Relaxed structures from a DFT study of SiCl4 adsorbed on Si-terminated Mo3Si(110) precovered with 17.7 Mo per nm²

They can include metastable forms and reference structures, such as a clean host or a free molecule. Learned potentials proposed many of the starting structures, and made any amorphous part.

A slab (Cl4Mo72Si25), relaxed in rev-vdW-DF2 with the first 32 atoms held:
101
Lattice="11.9807 0 0 -3.9936 11.2955 0 0 0 27.5" pbc="T T F"
Si 5.99 0 6
Si 9.984 1.412 6
Si 1.997 2.824 6
Si 5.99 4.236 6
Si -1.997 5.648 6
Si 1.997 7.06 6
Si 5.99 8.472 6
Si -1.997 9.884 6
Mo 0.499 0.706 6.865
Mo 3.494 0.706 6.865
Mo -0.499 3.53 6.865
Mo 8.486 3.53 6.865
Mo 4.493 6.354 6.865
Mo 7.488 6.354 6.865
Mo 0.499 9.178 6.865
Mo 3.494 9.178 6.865
Mo 7.987 0.706 7.729
Mo 5.99 2.118 7.729
Mo 3.994 3.53 7.729
Mo 1.997 4.942 7.729
Mo 0 6.354 7.729
Mo -1.997 7.766 7.729
Mo 7.987 9.178 7.729
Mo 5.99 10.589 7.729
Mo 1.498 2.118 8.594
Mo 10.483 2.118 8.594
Mo 6.489 4.942 8.594
Mo 9.485 4.942 8.594
Mo 2.496 7.766 8.594
Mo 5.491 7.766 8.594
Mo -1.498 10.589 8.594
Mo 1.498 10.589 8.594
Si 0.006 0.011 9.438
Si 3.986 1.406 9.429
Si 7.992 2.836 9.427
Si -0.001 4.227 9.432
Si 3.999 5.655 9.433
Si 7.981 7.046 9.425
Si 0.012 8.479 9.426
Si 3.982 9.873 9.427
Mo 6.506 0.735 10.326
Mo 9.457 0.682 10.318
Mo 5.469 3.505 10.333
Mo 2.516 3.559 10.33
Mo 1.484 6.327 10.339
Mo -1.475 6.374 10.328
Mo -2.506 9.144 10.314
Mo 6.507 9.207 10.327
Mo 2.004 0.708 11.188
Mo -0.001 2.126 11.19
Mo 9.985 3.534 11.178
Mo 7.979 4.936 11.182
Mo 5.986 6.351 11.167
Mo 3.99 7.762 11.176
Mo 1.996 9.17 11.184
Mo 0.004 10.59 11.175
Mo 7.512 2.163 12.038
Mo 8.459 7.728 12.032
Mo -0.47 7.8 12.036
Mo 4.463 10.548 12.044
Mo 7.523 10.635 12.043
Mo 4.469 2.076 12.052
Mo 0.469 4.91 12.059
Mo 3.522 4.984 12.072
Si 5.978 8.464 12.841
Si 9.993 1.429 12.852
Si 1.984 2.811 12.863
Si 5.985 4.275 12.901
Si 9.973 5.634 12.877
Si 2.034 7.088 12.929
Si -1.982 9.896 12.85
Si 1.992 11.281 12.865
Mo 3.502 0.658 13.919
Mo 0.546 0.762 13.916
Mo -0.539 3.514 13.919
Mo 8.533 3.569 13.881
Mo 7.434 6.331 13.887
Mo 4.553 6.471 13.878
Mo 3.478 9.114 13.935
Mo 0.523 9.219 13.867
Mo 7.994 9.181 14.448
Mo 7.967 0.682 14.458
Mo 6.048 2.144 14.48
Mo 3.995 3.487 14.508
Mo 1.989 4.957 14.499
Mo 0.008 6.392 14.492
Mo -2.006 7.739 14.458
Mo 5.997 10.598 14.451
Mo 10.366 1.932 15.35
Mo -1.611 10.4 15.346
Mo 1.605 2.293 15.369
Mo 9.435 5.143 15.441
Mo 1.675 10.657 15.413
Mo 6.461 4.71 15.499
Mo 5.775 8.073 15.464
Mo 2.234 7.658 15.565
Si 4.07 5.42 16.105
Cl 8.021 4.897 17.413
Cl 1.632 9.318 17.403
Cl 5.893 8.195 17.74
Cl 2.989 6.367 17.756

A slab (Cl4Mo72Si25), relaxed in rev-vdW-DF2 with the first 32 atoms held:
101
Lattice="11.9807 0 0 -3.9936 11.2955 0 0 0 27.5" pbc="T T F"
Si 5.99 0 6
Si 9.984 1.412 6
Si 1.997 2.824 6
Si 5.99 4.236 6
Si -1.997 5.648 6
Si 1.997 7.06 6
Si 5.99 8.472 6
Si -1.997 9.884 6
Mo 0.499 0.706 6.865
Mo 3.494 0.706 6.865
Mo -0.499 3.53 6.865
Mo 8.486 3.53 6.865
Mo 4.493 6.354 6.865
Mo 7.488 6.354 6.865
Mo 0.499 9.178 6.865
Mo 3.494 9.178 6.865
Mo 7.987 0.706 7.729
Mo 5.99 2.118 7.729
Mo 3.994 3.53 7.729
Mo 1.997 4.942 7.729
Mo 0 6.354 7.729
Mo -1.997 7.766 7.729
Mo 7.987 9.178 7.729
Mo 5.99 10.589 7.729
Mo 1.498 2.118 8.594
Mo 10.483 2.118 8.594
Mo 6.489 4.942 8.594
Mo 9.485 4.942 8.594
Mo 2.496 7.766 8.594
Mo 5.491 7.766 8.594
Mo -1.498 10.589 8.594
Mo 1.498 10.589 8.594
Si 0.005 0.009 9.425
Si 3.986 1.401 9.428
Si 7.999 2.836 9.434
Si -0.007 4.223 9.431
Si 4 5.663 9.434
Si 7.983 7.054 9.447
Si 0.006 8.48 9.425
Si 3.984 9.873 9.43
Mo 6.51 0.734 10.326
Mo 9.461 0.678 10.332
Mo 5.485 3.521 10.311
Mo 2.515 3.559 10.326
Mo 1.479 6.322 10.333
Mo -1.471 6.376 10.316
Mo -2.517 9.147 10.341
Mo 6.503 9.21 10.316
Mo 1.991 0.696 11.171
Mo 0.005 2.115 11.179
Mo 9.979 3.524 11.187
Mo 7.994 4.947 11.204
Mo 5.993 6.362 11.204
Mo 3.99 7.759 11.186
Mo 1.993 9.181 11.179
Mo -0.008 10.581 11.171
Mo 4.492 2.116 12.009
Mo 0.466 4.898 12.044
Mo -0.48 7.793 12.044
Mo 4.463 10.543 12.044
Mo 7.507 10.617 12.044
Mo 7.507 2.154 12.053
Mo 3.522 4.972 12.054
Mo 8.459 7.727 12.083
Si 9.986 1.426 12.879
Si 1.972 2.812 12.883
Si 5.997 4.246 12.891
Si 9.975 5.64 12.874
Si 2.01 7.066 12.879
Si 5.986 8.46 12.874
Si -2.013 9.861 12.891
Si 1.994 11.268 12.883
Mo 3.473 0.675 13.702
Mo 0.551 0.733 13.875
Mo -0.553 3.491 13.899
Mo 8.51 3.53 13.932
Mo 7.44 6.285 13.946
Mo 4.486 6.376 13.932
Mo 3.475 9.114 13.898
Mo 0.508 9.235 13.875
Mo 7.969 0.666 14.487
Mo 5.953 2.074 14.521
Mo 3.964 3.479 14.521
Mo 1.966 4.912 14.487
Mo 0.028 6.36 14.469
Mo -1.984 7.726 14.514
Mo 7.945 9.176 14.514
Mo 5.987 10.618 14.469
Mo 10.541 1.88 15.445
Mo 6.364 4.764 15.393
Mo 9.616 5.058 15.377
Mo 2.254 7.74 15.445
Mo 5.558 7.928 15.376
Mo -1.492 10.595 15.386
Mo 1.574 2.228 15.481
Mo 1.575 10.699 15.481
Si 3.982 1.397 16.28
Cl -2.739 8.841 16.694
Cl 0.011 2.051 17.407
Cl 1.931 9.166 17.405
Cl 4.359 1.928 18.316

A slab (Cl4Mo72Si25), relaxed in rev-vdW-DF2 with the first 32 atoms held:
101
Lattice="11.9807 0 0 -3.9936 11.2955 0 0 0 27.5" pbc="T T F"
Si 5.99 0 6
Si 9.984 1.412 6
Si 1.997 2.824 6
Si 5.99 4.236 6
Si -1.997 5.648 6
Si 1.997 7.06 6
Si 5.99 8.472 6
Si -1.997 9.884 6
Mo 0.499 0.706 6.865
Mo 3.494 0.706 6.865
Mo -0.499 3.53 6.865
Mo 8.486 3.53 6.865
Mo 4.493 6.354 6.865
Mo 7.488 6.354 6.865
Mo 0.499 9.178 6.865
Mo 3.494 9.178 6.865
Mo 7.987 0.706 7.729
Mo 5.99 2.118 7.729
Mo 3.994 3.53 7.729
Mo 1.997 4.942 7.729
Mo 0 6.354 7.729
Mo -1.997 7.766 7.729
Mo 7.987 9.178 7.729
Mo 5.99 10.589 7.729
Mo 1.498 2.118 8.594
Mo 10.483 2.118 8.594
Mo 6.489 4.942 8.594
Mo 9.485 4.942 8.594
Mo 2.496 7.766 8.594
Mo 5.491 7.766 8.594
Mo -1.498 10.589 8.594
Mo 1.498 10.589 8.594
Si 0.009 0.014 9.432
Si 3.986 1.398 9.433
Si 7.996 2.836 9.432
Si -0.01 4.222 9.431
Si 4.003 5.661 9.432
Si 7.978 7.046 9.431
Si 0.009 8.485 9.433
Si 3.983 9.871 9.433
Mo 6.513 0.74 10.325
Mo 9.463 0.676 10.322
Mo 5.47 3.499 10.322
Mo 2.518 3.56 10.321
Mo 1.477 6.322 10.321
Mo -1.476 6.385 10.321
Mo -2.519 9.148 10.321
Mo 6.51 9.208 10.321
Mo 1.997 0.706 11.186
Mo 0 2.117 11.188
Mo 9.982 3.526 11.184
Mo 7.984 4.939 11.184
Mo 5.99 6.354 11.188
Mo 3.994 7.766 11.186
Mo 1.997 9.177 11.188
Mo 0 10.589 11.188
Mo 4.464 2.074 12.055
Mo 7.524 2.169 12.063
Mo 0.469 4.896 12.051
Mo 3.524 4.983 12.054
Mo 8.453 7.721 12.052
Mo -0.468 7.81 12.055
Mo 4.461 10.548 12.055
Mo 7.517 10.631 12.054
Si 9.975 5.635 12.841
Si 9.988 1.427 12.859
Si 1.987 2.811 12.859
Si 6.003 4.245 12.859
Si 2.003 7.07 12.857
Si 5.982 8.459 12.859
Si -1.989 9.893 12.857
Si 1.991 11.287 12.857
Mo 0.533 0.746 13.911
Mo 3.466 0.658 13.912
Mo -0.535 3.484 13.915
Mo 8.526 3.586 13.943
Mo 7.456 6.305 13.915
Mo 4.519 6.399 13.911
Mo 3.459 9.135 13.912
Mo 0.53 9.222 13.918
Mo 7.987 0.713 14.477
Mo 5.997 2.12 14.477
Mo 3.992 3.53 14.474
Mo 1.995 4.938 14.473
Mo -0.002 6.348 14.469
Mo -2.001 7.761 14.469
Mo 7.985 9.175 14.473
Mo 5.99 10.588 14.474
Mo 10.403 1.897 15.364
Mo 1.625 2.288 15.364
Mo 6.307 4.793 15.364
Mo 9.634 5.152 15.392
Mo 2.376 7.582 15.362
Mo 5.608 7.944 15.364
Mo -1.63 10.415 15.362
Mo 1.625 10.771 15.361
Cl 9.236 4.606 17.858
Cl 0.242 5.934 18.648
Cl -2.499 7.869 18.641
Si -1.738 6.04 19.054
Cl 9.856 5.502 20.977
